Calculated properties

CdGeN2 in P3m1, (11-20) surface, 9.8 Å film
functional: WC
remark: doubtful: it includes the strain energy of another functional's geometry
surface energy per unit area: 0.7 J m-2

FeCoNi in Imm2, orthorhombic
functional: MEAM (force field)
lowest zone-center optical phonon frequency (negative if imaginary): 183.3 1/cm